Computed values

LaAlTeSe in Pm was studied in HSE, where its calculated bandgap energy equals 0.72 eV.
WNb2Ge2Si4 in C2/m (+1% uniaxial deformation along [001]) was studied in LAK, where its density of states within about 0.2 eV of the Fermi energy equals 0.252 states/eV per atom.
Within r²SCAN, Y2IrCo3 in R-3m is found to have a V/N of 16.2 Å³/atom.
CsKZn2Bi2 in P-3m1 was studied in BLYP, where its single-crystal elastic constant C44 equals 8.41 GPa, its Poisson's ratio (Voigt–Reuss–Hill average) equals 0.259, its longitudinal sound speed in the polycrystalline material equals 2.674 km s⁻¹, its transverse elastic wave velocity in the polycrystal equals 1.526 km s⁻¹ and its Debye temperature from elastic constants equals 149.2 K.
Nb5Te4 in I4/m (under biaxial strain of +1% in the (001) plane) was studied in SOGGA11, where its calculated bandgap energy equals 0.00 eV.
Mn2FeCo in Amm2 (under biaxial strain of -1% in the (001) plane) was studied in r²SCAN, where its length of lattice vector a equals 3.804 Å, its b equals 2.398 Å, its cell length c equals 17.63 Å, its density ρ equals 9.279 g/cm^3, its ⟨dNN⟩ equals 2.334 Å and its d_min(Co–first shell) equals 2.330 Å.
Within BEEF-vdW, Au2In2Sb in P3m1 is found to have a V/N of 26.4 Å³/atom.
SrNiRuGe2 in I-4m2 (under biaxial strain of +0.8% in the (100) plane) was studied in SCAN, where its calculated bandgap energy equals 0.00 eV.